Calculated properties

We ran DFT (r2SCAN) on rhombohedral La1 Pt2 Zn1 [R-3m] and found that its platinum electric field gradient (V_zz) is 17.7 ×10²¹ V/m² and its EFG asymmetry parameter η at the Pt site is 0.00.
We ran DFT (r2SCAN) on tetragonal In1 Ir1 Ti2 [P4/mmm] and found that its iridium electric field gradient (V_zz) is -4.68 ×10²¹ V/m² and its EFG asymmetry parameter η at the Ir site is 0.00.
We ran r²SCAN+rVV10 on LaPtSb [P63/mmc] and found that its lanthanum electric field gradient (V_zz) is -0.46 ×10²¹ V/m², its magnitude of C_Q(La) is 2.28 MHz, its highest-frequency La NQR line is 0.489 MHz, its platinum electric field gradient (V_zz) is 34.6 ×10²¹ V/m² and its EFG asymmetry parameter η at the Pt site is 0.00.
When monoclinic Ba2 In3 Ir2 [C2/m] is calculated with DFT (r2SCAN), the iridium electric field gradient (V_zz) is 25.3 ×10²¹ V/m² and the EFG asymmetry parameter η at the Ir site is 0.69.
When hexagonal Hf1 Ir1 Rh1 [P63/mmc] is calculated with DFT (r2SCAN), the iridium electric field gradient (V_zz) is -8.66 ×10²¹ V/m², the EFG asymmetry parameter η at the Ir site is 0.00, the magnitude of C_Q(Ir) is 171 MHz and the highest-frequency Ir NQR line is 85.4 MHz.
When triclinic Cl3 Hg1 V1 [P-1] is calculated with r²SCAN+U+rVV10, the mercury electric field gradient (V_zz) is -24.6 ×10²¹ V/m², the EFG asymmetry parameter η at the Hg site is 0.53, the magnitude of C_Q(Hg) is 230 MHz and the highest-frequency Hg NQR line is 120 MHz.
When tetragonal Dy1 Ge2 Pt2 [I4/mmm] is calculated with DFT (r2SCAN), the platinum electric field gradient (V_zz) is -1.19 ×10²¹ V/m² and the EFG asymmetry parameter η at the Pt site is 0.00.
We ran DFT (r2SCAN) on orthorhombic Ca2 Pt1 Rh1 Sn4 [Amm2] and found that its platinum electric field gradient (V_zz) is -6.21 ×10²¹ V/m² and its EFG asymmetry parameter η at the Pt site is 0.66.